Crystal & Symmetry & Theory & V/N [A^3/atom] \\
\hline
trigonal Rb2PbF6 (rubidium hexafluoroplumbate(IV)) & P-3m1 & r²SCAN & 17 \\
Cr3Ge & Pm-3n & GGA-PBEsol & 12 \\